Simulation summary

HSE06 on r2SCAN+rVV10 geometries run on wz-GaN:Be,Ge with 12.5% Be and 12.5% Ge as percentages of all cation sites, zero stress, one Ga36Be6Ge6N48 special quasirandom structure (SQS) (remark: this method missed its lab check) finished: calculated band gap (counting any defect levels) = 2.9 eV
HSE06 on r2SCAN+rVV10 geometries run on rock salt Zn0.67Mg0.33O with In on 4.17% of the cation sites and compensating vacancies on 2.08% of the cation sites, stress-free, one quasi-random Zn29Mg16In2O48 cell (remark: this method missed its lab check) finished: calculated band gap (counting any defect levels) = 3.4 eV
HSE06 on r2SCAN+rVV10 geometries run on zb-ZnO:Al with Al on 4.17% of cation sites and compensating cation vacancies on 2.08%, zero stress, one Zn45Al2O48 special quasirandom structure (SQS) (remark: this method missed its lab check) finished: calculated band gap (counting any defect levels) = 2.3 eV
HSE06 on r2SCAN+rVV10 geometries run on wurtzite AlN with Si on 6.25% of the cation sites and compensating vacancies on 2.08% of the cation sites, (0001) film at +3% biaxial strain, one quasi-random Al44Si3N48 cell, uniform polarization reversal through the layered hexagonal structure finished: calculated band gap (at the transition state) = 4.6 eV
HSE06 on r2SCAN+rVV10 geometries run on polar orthorhombic (Pca21) ZrO2 with Er on 6.25% of the cation sites and compensating vacancies on 1.56% of the O sites, ε = +2% (biaxial), (111) film, Zr30Er2O63 SQS supercell, uniform P reversal, oxygen moving across the cation planes via a Pbcm structure (remark: 4f levels left out) finished: calculated band gap (at the transition state) = 4.8 eV
hybrid DFT (HSE06) run on polar orthorhombic (Pca21) ZrO2 with Mg on 6.25% of the cation sites and Nb on 12.5% of the cation sites, stress-free, one quasi-random Zr26Nb4Mg2O64 cell (remark: not checked against measurements) finished: calculated band gap (counting any defect levels) = 4.6 eV
hybrid DFT (HSE06) run on polar orthorhombic (Pca21) ZrO2 with Sc on 12.5% of the cation sites and Mo on 6.25% of the cation sites, stress-free, one quasi-random Zr26Sc4Mo2O64 cell (remark: not checked against measurements) finished: calculated band gap (counting any defect levels) = 3.4 eV
HSE06 on r2SCAN+rVV10 geometries run on wz-AlN:Mg,V with 8.33% Mg and 4.17% V as percentages of all cation sites, σ = 0, Al42Mg4V2N48 SQS (one configuration), homogeneous P reversal, wurtzite → h-BN-like → inverted wurtzite finished: calculated band gap (at the transition state) = 1.5 eV
DD-PBE0 on r2SCAN+rVV10 geometries run on perovskite CaTiO3 with 4 La for Ca and 4 Sc for Ti in 8 formula units, one quasi-random cell, stress-free, space group P1 (remark: not checked against measurements) finished: calculated band gap = 4.2 eV
HSE06 on r2SCAN+rVV10 geometries run on wz-AlN:In,La with 12.5% In and 12.5% La as percentages of all cation sites, σ = 0, Al36In6La6N48 SQS (one configuration), homogeneous P reversal, wurtzite → h-BN-like → inverted wurtzite finished: calculated band gap (at the transition state) = 2.6 eV
HSE06 on r2SCAN+rVV10 geometries run on Zn/Zr co-substituted GaN in the layered hexagonal phase, kept flat, with cation-site fractions of 8.33% and 8.33%, respectively, wz (0001) in-plane lattice, ε∥ = +2%, 1 SQS, Ga40Zn4Zr4N48 (remark: this method missed its lab check) finished: calculated band gap (counting any defect levels) = 2.6 eV
HSE06 on r2SCAN+rVV10 geometries run on ferroelectric orthorhombic Hf0.5Zr0.5O2 (space group Pca21) with 6.25% of the anion sites occupied by S, zero stress, single Hf16Zr16O60S4 SQS cell, homogeneous polarization switching with polar and spacer layers interchanged finished: calculated band gap (at the transition state) = 3.9 eV
HSE06 on r2SCAN+rVV10 geometries run on wurtzite ZnS containing 50 at.% cadmium relative to total cations, unstressed, one Zn24Cd24S48 SQS, +P to −P along the lowest unconstrained path located, 48 f.u. switched finished: calculated band gap (at the transition state) = 2.7 eV
HSE06 on r2SCAN+rVV10 geometries run on cation-codoped polar orthorhombic ZrO2 containing Sc (3.12% of cation sites) and V (3.12% of cation sites), zero stress, single Zr30ScVO64 SQS cell, homogeneous polarization switching with polar and spacer layers interchanged finished: calculated band gap (at the transition state) = 3.6 eV
HSE06 on r2SCAN+rVV10 geometries run on charge-compensated La/Gd co-doped polar orthorhombic Hf0.5Zr0.5O2 (Pca2_1) with La on 3.12% and Gd on 3.12% of cation sites and vacancies on 1.56% of O sites, unstressed, one Hf15Zr15LaGdO63 SQS, +P to −P along the lowest unconstrained path located, 32 f.u. switched (remark: 4f levels left out) finished: calculated band gap (at the transition state) = 5.5 eV
HSE06 on r2SCAN+rVV10 geometries run on wz-Al0.67Sc0.33N:Ca,Si with 8.33% Ca and 8.33% Si as percentages of all cation sites, zero stress, one Al24Sc16Si4Ca4N48 special quasirandom structure (SQS) (remark: this method missed its lab check) finished: calculated band gap (counting any defect levels) = 3.5 eV
HSE06 on r2SCAN+rVV10 geometries run on rock salt Zn0.67Mg0.33O with S on 2.08% of the anion sites, zero stress, one Zn32Mg16O47S special quasirandom structure (SQS) (remark: this method missed its lab check) finished: calculated band gap (counting any defect levels) = 3.2 eV
HSE06 on r2SCAN+rVV10 geometries run on tetragonal (P42/nmc) phase of HfO2 doped with Y on 6.25% of cation sites, with 1.56% of the O sites vacant for charge compensation, on a (001) polar-phase template at -2% epitaxial strain, in its own energetically favored orientation, one Hf30Y2O63 quasirandom configuration (remark: not checked against measurements) finished: calculated band gap (counting any defect levels) = 6.0 eV
HSE06 on r2SCAN+rVV10 geometries run on cation-codoped polar orthorhombic ZrO2 containing Al (6.25% of cation sites) and Ta (6.25% of cation sites), (001) film with εxx = εyy = -2% in the film plane, one Zr28Al2Ta2O64 SQS supercell, homogeneous reversal, former spacer layers carrying the polarization afterwards and former polar layers acting as spacers finished: calculated band gap (at the transition state) = 5.3 eV
HSE06 on r2SCAN+rVV10 geometries run on a bilayer of ZrSSe (S-Zr-Se from the bottom) on GaSe in AbbA CaB stacking, sites lettered from the bottom, anions in capitals, strained to a common lattice (remark: not checked against measurements) finished: calculated band gap = 1.3 eV
hybrid DFT (HSE06) run on (Ge, Ce) co-doped monoclinic ZrO2 (P21/c) with 3.12% Ge and 3.12% Ce on the cation sites, zero stress, one Zr30GeCeO64 special quasirandom structure (SQS) (remark: not checked against measurements) finished: calculated band gap (counting any defect levels) = 4.3 eV
DD-PBE0 on r2SCAN+rVV10 geometries run on Nb-substituted perovskite KTaO3 (4 Nb on Ta sites per 8 formula units), one SQS, stress-free, space group Cc (remark: not checked against measurements) finished: calculated band gap = 3.6 eV
DFT (LDA) run on Ba/W co-doped tetragonal HfO2 (P42/nmc) with 6.25% Ba and 6.25% W on the cation sites, zero stress, one Hf28Ba2W2O64 special quasirandom structure (SQS) (remark: not checked against measurements; the tetragonal cell is distorted, and is tetragonal only on average) finished: calculated band gap (counting any defect levels) = 2.8 eV
HSE06 on r2SCAN+rVV10 geometries run on a parallel bilayer of CdI2-type ZnBr2 on PtSe2 in AbC BcA stacking, sites lettered from the bottom, anions in capitals, strained to a common lattice (remark: not checked against measurements) finished: calculated band gap = 2.0 eV
HSE06 on r2SCAN+rVV10 geometries run on polar orthorhombic ZrO2 (space group Pca2_1) with 6.25% of the cations replaced by V and 3.12% of the anions replaced by N, unstressed, one Zr30V2O62N2 SQS, +P to −P along the lowest unconstrained path located, 32 f.u. switched finished: calculated band gap (at the transition state) = 3.9 eV